DFT results

We ran HSE06 on r²SCAN geometries on a Zn atom (bonded to 6 O at 2.01 to 2.44 Å) in amorphous In-Ga-Zn oxide (In:Ga:Zn = 5:1:6) (defect-free, quenched sample 7) (remark: such values missed their lab check; a learned potential made the glass) and found that its ⁶⁷Zn quadrupolar coupling constant C_Q is -22.0 MHz.
We ran DFT (r2SCAN) on a Zn atom (bonded to 3 O and 1 H; to 4 O without the defect; 1.81 Å from the defect) (the lower in coupling of 2 such) at an O vacancy holding one H (charge +1; as H on metal; the missing O was bonded to 1 In and 3 Zn; nearest metals Zn at 1.8 Å, Zn at 1.8 Å, Zn at 2.0 Å, In at 2.4 Å and Ga at 3.6 Å) in amorphous In-Ga-Zn-O (In:Ga:Zn = 1:1:4) (remark: such values missed their lab check; a learned potential made the glass) and found that its ⁶⁷Zn quadrupolar coupling constant C_Q is -33.8 MHz and its quadrupole asymmetry parameter η is 0.84.
When a Zn atom (bonded to 4 O; 2.45 Å from the defect) at interstitial H (charge +1; as a hydroxyl; nearest metals Zn at 2.5 Å, Zn at 2.5 Å, Zn at 2.5 Å, In at 2.7 Å and In at 2.8 Å) in a-In-Zn-O (cation ratio In:Zn = 1:1) is calculated with DFT (r2SCAN) (remark: such values missed their lab check; a learned potential made the glass; includes a lasting rearrangement of the glass), the ⁶⁷Zn quadrupolar coupling constant C_Q is -21.0 MHz and the quadrupole asymmetry parameter η is 0.80.
When a Zn atom (bonded to 5 O and 1 H; to 6 O without the defect; 2.05 Å from the defect) at interstitial H (charge -1; as H on metal; nearest metals Ga at 1.6 Å, Zn at 2.0 Å, Ga at 3.1 Å, Zn at 3.1 Å and Zn at 3.2 Å) in a-Ga-Zn-O (cation ratio Ga:Zn = 5:1) is calculated with HSE06 on r²SCAN geometries (remark: such values missed their lab check; a learned potential made the glass; usually not the lowest form at this charge; includes a lasting rearrangement of the glass), the ⁶⁷Zn quadrupolar coupling constant C_Q is -14.7 MHz.
We ran HSE06 on r²SCAN geometries on a Zn atom (bonded to 4 O; 3.30 Å from the defect) at interstitial H (charge -1; as a hydroxyl; nearest metals Zn at 2.4 Å, Zn at 2.9 Å, In at 2.9 Å, Zn at 2.9 Å and In at 3.0 Å) in a-In-Zn-O (cation ratio In:Zn = 1:3) (remark: such values missed their lab check; a learned potential made the glass; it may ionize in a larger cell; metals trap two of the electrons, and in HSE06 such forms are almost never as stable as charge +1; includes a lasting rearrangement of the glass) and found that its ⁶⁷Zn quadrupolar coupling constant C_Q is 37.1 MHz.
When a Zn atom (bonded to 4 O; 3.49 Å from the defect) at interstitial H (charge -1; as H on metal; nearest metals Zn at 1.6 Å, Zn at 1.8 Å, Ga at 2.5 Å, Zn at 3.1 Å and In at 3.2 Å) in amorphous In-Ga-Zn oxide (In:Ga:Zn = 1:3:6) is calculated with DFT (r2SCAN) (remark: such values missed their lab check; a learned potential made the glass; usually not the lowest form at this charge), the ⁶⁷Zn quadrupolar coupling constant C_Q is -14.1 MHz and the quadrupole asymmetry parameter η is 0.67.
We ran HSE06 on r²SCAN geometries on a Zn atom (bonded to 4 O; 3.76 Å from the defect) at an O vacancy (charge +2; the missing O was bonded to 1 Ga and 2 Zn; nearest metals Zn at 2.3 Å, Zn at 2.6 Å, Ga at 2.9 Å, Zn at 3.1 Å and Zn at 3.1 Å) in amorphous Ga-Zn oxide (Ga:Zn = 1:2) (remark: such values missed their lab check; a learned potential made the glass) and found that its ⁶⁷Zn quadrupolar coupling constant C_Q is -24.7 MHz.
When a Zn atom (bonded to 4 O; to 5 O without the defect; 2.35 Å from the defect) at an O vacancy (charge 0; the missing O was bonded to 4 Zn; nearest metals Zn at 1.6 Å, Zn at 1.7 Å, Zn at 1.9 Å, Zn at 2.4 Å and Zn at 3.1 Å) in a-Ga-Zn-O (cation ratio Ga:Zn = 1:5) is calculated with HSE06 on r²SCAN geometries (remark: such values missed their lab check; a learned potential made the glass), the ⁶⁷Zn quadrupolar coupling constant C_Q is 18.8 MHz.
When a Zn atom (bonded to 4 O; 2.57 Å from the defect) at interstitial H (charge +1; as a hydroxyl; nearest metals Zn at 2.4 Å, Zn at 2.4 Å, Zn at 2.5 Å, Zn at 2.6 Å and In at 2.6 Å) in a-In-Zn-O (cation ratio In:Zn = 1:2) is calculated with HSE06 on r²SCAN geometries (remark: such values missed their lab check; a learned potential made the glass), the ⁶⁷Zn quadrupolar coupling constant C_Q is 30.6 MHz.
We ran DFT (r2SCAN) on a Zn atom (bonded to 4 O at 1.93 to 2.00 Å) in a-In-Zn-O (cation ratio In:Zn = 1:5) (defect-free, melt-quenched sample 3) (remark: such values missed their lab check; a learned potential made the glass) and found that its ⁶⁷Zn quadrupolar coupling constant C_Q is 9.9 MHz and its quadrupole asymmetry parameter η is 0.52.
We ran DFT (r2SCAN) on a Zn atom (neighbours O at 1.93, 1.96, 1.99 and 2.04 Å; nearest metal Ga at 2.97 Å; 2.04 Å from the defect) at an O vacancy (charge +2; the missing O was bonded to 1 In and 2 Zn; nearest metals Zn at 2.0 Å, In at 2.2 Å, Zn at 2.4 Å, Ga at 2.7 Å and Ga at 2.7 Å) in amorphous InGaZnO4 (remark: such values missed their lab check; a learned potential made the glass) and found that its ⁶⁷Zn quadrupolar coupling constant C_Q is 23.3 MHz and its quadrupole asymmetry parameter η is 0.42.
We ran HSE06 on r²SCAN geometries on a Zn atom (bonded to 5 O at 1.97 to 2.18 Å) in amorphous In-Ga-Zn-O (In:Ga:Zn = 1:1:2) (defect-free, melt-quenched sample 7) (remark: such values missed their lab check; a learned potential made the glass) and found that its ⁶⁷Zn quadrupolar coupling constant C_Q is 19.0 MHz.
When a Zn atom (bonded to 4 O; to 5 O without the defect; 2.28 Å from the defect) at an O vacancy holding one H (charge +1; as H on metal; the missing O was bonded to 1 In, 1 Ga and 2 Zn; nearest metals In at 2.0 Å, Zn at 2.1 Å, Zn at 2.3 Å, Ga at 2.5 Å and In at 3.6 Å) in amorphous In-Ga-Zn oxide (In:Ga:Zn = 3:2:1) is calculated with DFT (r2SCAN) (remark: such values missed their lab check; a learned potential made the glass; includes a lasting rearrangement of the glass), the ⁶⁷Zn quadrupolar coupling constant C_Q is 16.5 MHz and the quadrupole asymmetry parameter η is 0.07.
When a Zn atom (bonded to 5 O at 1.92 to 2.32 Å) in a-Ga-Zn-O (cation ratio Ga:Zn = 1:1) (defect-free, melt-quenched sample 4) is calculated with DFT (r2SCAN) (remark: such values missed their lab check; a learned potential made the glass; the sign means little, as η is near 1), the ⁶⁷Zn quadrupolar coupling constant C_Q is -19.0 MHz and the quadrupole asymmetry parameter η is 0.99.
When a Zn atom (bonded to 4 O; 2.74 Å from the defect) at an O vacancy (charge +2; the missing O was bonded to 1 In and 2 Ga; nearest metals In at 2.4 Å, Ga at 2.4 Å, Zn at 2.7 Å, Zn at 2.8 Å and Zn at 3.0 Å) in amorphous In-Ga-Zn-O (In:Ga:Zn = 1:2:1) is calculated with DFT (r2SCAN) (remark: such values missed their lab check; a learned potential made the glass), the ⁶⁷Zn quadrupolar coupling constant C_Q is 13.7 MHz and the quadrupole asymmetry parameter η is 0.78.
When a Zn atom (bonded to 4 O; 3.27 Å from the defect) at an O vacancy (charge 0; the missing O was bonded to 3 Ga; nearest metals Ga at 1.4 Å, Ga at 2.2 Å, Ga at 2.8 Å, Zn at 3.3 Å and Ga at 3.3 Å) in a-Ga-Zn-O (cation ratio Ga:Zn = 2:1) is calculated with LAK on r²SCAN geometries (remark: such values missed their lab check; a learned potential made the glass), the ⁶⁷Zn quadrupolar coupling constant C_Q is 26.2 MHz.